First-principles data

1. beryllium mercury zinc selenide BeHgZnSe₃ (Imm2): DFT (PBEsol) formation enthalpy -0.51 eV per atom
2. PbSiP₂ (I4̄2d): SCAN+rVV10 formation enthalpy -0.02 eV per atom